Computed values

Formula & Symmetry & Functional & Remark & Result \\
\hline
Sb$_{5}$SiTi$_{10}$ & I422 & r2SCAN & - & volume 17.9 Å³ per atom \\
CaGaO$_{5}$Ta & C2/c & HSE06 & without LO-TO splitting & highest zone-center phonon frequency 921 cm⁻¹ \\
Al$_{4}$CuGe$_{2}$Na$_{2}$Pt & P4mm & r2SCAN & - & formation energy -0.36 eV per atom \\
O$_{12}$Si$_{3}$Te$_{2}$(0001) slab & R$\bar{3}$ & r2SCAN & - & ionization potential 7.39 eV \\